DFT results

reactant complex of the gas-phase protolysis Sc(MeCp)3 + HCOOH → Sc(HCOO)(MeCp)2 + MeCpH, singlet; MeCpH: 1-methylcyclopentadiene by ωB97X-D3(BJ) → r_H–C (bond formed during the reaction) 1.83 Å, MBO of the H–C bond that forms in the reaction 0.17
product complex of the gas-phase protolysis Pt(MeCp)(CH3)3 + CH3C(O)OH → Pt(CH3C(O)O)(CH3)3 + MeCpH, singlet; MeCpH: 1-methylcyclopentadiene by ωB97X-D3(BJ) → r_H–C (bond formed during the reaction) 1.10 Å, MBO of the H–C bond that forms in the reaction 0.90
product complex of the gas-phase protolysis ScCp2Cl + HCl → ScCpCl2 + CpH, in the singlet electronic state by ωB97X-D3(BJ) → r_H–C (bond formed during the reaction) 1.10 Å, MBO of the H–C bond that forms in the reaction 0.90
the reactant complex of the gas-phase protolysis Al(CH3)ClF + HF → AlClF2 + CH4, singlet by ωB97X-D3(BJ) → r_H–C (bond formed during the reaction) 3.62 Å, MBO of the H–C bond that forms in the reaction 0.00
reactant complex of the gas-phase protolysis Pt(CH3O)(MeCp)(CH3)2 + CH3OH → Pt(CH3O)2(MeCp)(CH3) + CH4, in the singlet electronic state by ωB97X-D3(BJ) → r_H–C (bond formed during the reaction) 3.04 Å, MBO of the H–C bond that forms in the reaction 0.00
intermediate of the gas-phase protolysis WH2Cp2 + PH3 → WH2(PH2)Cp + CpH, 2S+1 = 1, sole reacting bonds present: W–C (reactant side), W–P (product side) by ωB97X-D3(BJ) → r_H–C (bond formed during the reaction) 2.47 Å, MBO of the H–C bond that forms in the reaction 0.10
reactant adduct in the vapor-phase protolysis step In(CH₃)₃ + PH₃ → In(CH₃)₂(PH₂) + CH₄, in the singlet electronic state by ωB97X-D3(BJ) → r_H–C (bond formed during the reaction) 4.13 Å, MBO of the H–C bond that forms in the reaction 0.00
product complex of the gas-phase protolysis RhCp(CO)2 + CH3CH2OH → Rh(CH3CH2O)(CO)2 + CpH, in the singlet electronic state by ωB97X-D3(BJ) → r_H–C (bond formed during the reaction) 1.10 Å, MBO of the H–C bond that forms in the reaction 0.92